Calculated properties

When lutetium substituting for magnesium in hexagonal MgB<sub>2</sub> (substituted fraction x = 1/24) is calculated with MS-B86bl, the DOS within ~0.4 eV of E<sub>F</sub> is 0.207 states/eV per atom. When the (1 0 1) facet of Ni<sub>4</sub>CaSb<sub>2</sub> [I4/mcm, tetragonal] (slab thickness = 13.5 Å) is calculated with HSE (remark: doubtful: it includes the strain energy of another functional's geometry), the surface energy γ is 1.26 J m⁻². When the (1 0 0) facet of Co<sub>2</sub>Fe<sub>8</sub>Si [C2/m, monoclinic] (slab thickness = 6.9 Å) is calculated with HSE (remark: doubtful: it includes the strain energy of another functional's geometry), the surface energy γ is 2.40 J m⁻². We ran HSE on germanium at a substitutional site (14-fold site) in ω-Ti (substituted fraction x = 1/36) and found that its substitutional energy is -0.89 eV. When the (0001) facet of AlGa<sub>2</sub>Pd<sub>2</sub> [P-3m1, trigonal] (slab thickness = 10.3 Å) is calculated with HSE (remark: doubtful: it includes the strain energy of another functional's geometry), the surface energy γ is 1.31 J m⁻². We ran HISS on the (0 1 0) facet of CuAgCs<sub>2</sub>O<sub>4</sub> [Amm2, orthorhombic] (slab thickness = 13.0 Å) and found that its calculated direct gap E<sub>g</sub>,dir is 3.642 eV. When palladium substituting for silver in AgTi<sub>2</sub> [I4/mmm, tetragonal] (substituted fraction x = 1/9) is calculated with r2SCAN+SOC, the DOS within ~0.4 eV of E<sub>F</sub> is 0.681 states/eV per atom. When bismuth substituting for cadmium in chalcopyrite SnCdAs<sub>2</sub> (substituted fraction x = 1/8) is calculated with HSE, the calculated occupied-unoccupied gap is 0.000 eV. We ran PET-OMAD-S (machine-learned potential) on Al<sub>12</sub>NbTi<sub>6</sub>Ta<sub>5</sub> [I4/mmm, tetragonal] and found that its bulk modulus is 130 GPa. When the (110) surface of Ta3Cr [P4/mmm] (4.5 Å film) is calculated with MS0, the calculated band gap is 0.00 eV. When bismuth substituting for yttrium (next to 2 As and 4 Se) in Y<sub>4</sub>AsSe<sub>3</sub> [I4/mmm, tetragonal] (substituted fraction x = 1/16) is calculated with HSE, the DOS within ~0.4 eV of E<sub>F</sub> is 0.323 states/eV per atom. When a thin film exposing the (010) face of AgFeY<sub>3</sub> (approximately 8 Å thick, indexed in the unit cell of the ordered structure) is calculated with r²SCAN, the DOS within ~0.2 eV of E<sub>F</sub> is 0.970 states/eV per atom. We ran GGA-PBEsol on Cu substituting for Ta in α-Ta2C [P-3m1] (1 in 18) and found that its DOS within ~0.4 eV of E<sub>F</sub> is 0.337 states/eV per atom. We ran GGA-PBEsol on the (1 0 0) facet of perovskite VYO<sub>3</sub> [Pnma, orthorhombic] (slab thickness = 11.2 Å) and found that its magnetic moment is 0.40 μB/atom. We ran HSE on an isolated sheet of MnPSe<sub>4</sub> [C2/m, monoclinic] (1-layer) (remark: doubtful: it includes the strain energy of another functional's geometry) and found that its E<sub>form</sub> is -0.20 eV atom⁻¹. We ran r2SCAN+SOC on arsenic substituting for sulfur in a sheet of NbS<sub>2</sub> (substituted fraction x = 1/24) and found that its electron work function is 5.55 eV. We ran HISS on Sn<sub>9</sub>Y<sub>2</sub>Mg [P4/mmm, tetragonal] and found that its DOS within ~0.4 eV of E<sub>F</sub> is 0.383 states/eV per atom. We ran GGA-PBEsol on ruthenium substituting for cobalt in Co<sub>3</sub>Ir<sub>3</sub>Mo<sub>2</sub> [P-6m2, hexagonal] (substituted fraction x = 1/9) and found that its DOS within ~0.4 eV of E<sub>F</sub> is 0.789 states/eV per atom, its spin polarization P close to the Fermi level is 2.55 %, its cell spin magnetic moment is 2.969 μB and its largest atomic spin magnetic moment is 0.586 μB. When Ti4BiSb3 [R3] is calculated with MS-PBEl (remark: doubtful: it includes the strain energy of another functional's geometry), the E<sub>form</sub> is -0.47 eV atom⁻¹. We ran r²SCAN on the (11-20) surface of Zr2S [P-3m1] (14.1 Å film) and found that its mean nearest-neighbour distance is 2.557 angstrom, its z<sub>max</sub> − z<sub>min</sub> of the slab's atomic positions is 12.88 angstrom and its shortest interatomic distance is 2.501 angstrom. When the (10-11) facet of Sn<sub>6</sub>Co<sub>6</sub>Ti [P6/mmm, hexagonal] (slab thickness = 4.0 Å) is calculated with GGA-PBEsol, the magnetic moment is 0.65 μB/atom. We ran GGA-PBEsol on the (11-20) facet of VMnTlCl<sub>6</sub> [P312, trigonal] (slab thickness = 12.6 Å) and found that its surface energy γ is 0.18 J m⁻². We ran MS0 on a neutral Pt vacancy in Nb2PtGa3 [P63/mmc] (36-atom cell, from the pure elements) (remark: doubtful: it includes the strain energy of another functional's geometry) and found that its formation enthalpy is 2.64 eV. We ran GGA-PBEsol on a thin film exposing the (110) face of Cr<sub>2</sub>W<sub>6</sub>V<sub>3</sub> (film thickness ~8 Å, plane indexed on the ordered lattice, Mn replacing the outermost Cr atoms) and found that its DOS within ~0.2 eV of E<sub>F</sub> is 0.878 states/eV per atom, its spin polarization P close to the Fermi level is 5.11 % and its largest atomic spin magnetic moment is 2.662 μB.